Computed values

Crystal & Space group & Case & Functional & Outward relaxation of surface B atoms relative to the slab center [Å] & Outward relaxation of surface O atoms relative to the slab center [Å] & Outward relaxation of surface F atoms relative to the slab center [Å] \\
\hline
Dy4B4O11F2 & C2/c & (20-1) surface, ending in BOF over O & DFT-r2SCAN & -0.42 & -0.29 & -0.07 \\